{"compound": "Cs2CdSnBr6", "space_group": "Fm-3m", "method": "r²SCAN", "formation energy [eV/atom]": -1.5}
{"compound": "SrLa2O4", "space_group": "C2/m", "method": "optB88-vdW", "remark": "doubtful: it includes the strain energy of another functional's geometry", "formation energy [eV/atom]": -3.4}
{"compound": "ZnMgSeS", "space_group": "Pna2_1", "method": "r²SCAN", "formation energy [eV/atom]": -1.2}
{"compound": "AlBiPAs", "space_group": "R3m", "method": "r²SCAN", "formation energy [eV/atom]": -0.1}
{"compound": "Cd6S4SeTe", "space_group": "P3m1", "method": "WC", "remark": "doubtful: it includes the strain energy of another functional's geometry", "formation energy [eV/atom]": -0.6}
{"compound": "Sn2CSi5", "space_group": "P-42m", "method": "r²SCAN", "formation energy [eV/atom]": 0.4}
{"compound": "BaMoS4", "space_group": "I41/a", "method": "SCAN", "remark": "doubtful: it includes the strain energy of another functional's geometry", "formation energy [eV/atom]": -1.2}
{"compound": "tin bismuth telluride (SnBi2Te4)", "space_group": "R-3m", "experiment": "formation enthalpy = -0.2524 eV/atom (298 K, EMF)", "method": "LDA", "formation energy [eV/atom]": -0.2}
{"compound": "zirconium palladium germanide (ZrPdGe2)", "space_group": "P4/nmm", "method": "HSE", "formation energy [eV/atom]": -0.7}
{"compound": "Na3Sr3P2Sb", "space_group": "P-62m", "method": "GGA-PBEsol", "formation energy [eV/atom]": -0.8}
{"compound": "zinc aluminum boride (ZnAlB4)", "space_group": "P6/mmm", "method": "r²SCAN", "formation energy [eV/atom]": 0.1}
{"compound": "Cr3Rb3SeS5", "space_group": "Cm", "method": "GGA-PBEsol", "formation energy [eV/atom]": -0.9}